Calculated properties

Within DFT (r2SCAN), Ni9Mg2Ca (R-3m) is found to have a K_0 of 137 GPa.

Within r2SCAN+rVV10, the (101) face of ZnMg2Te3 (Cc) is found to have a surface formation energy of 0.45 J m-2.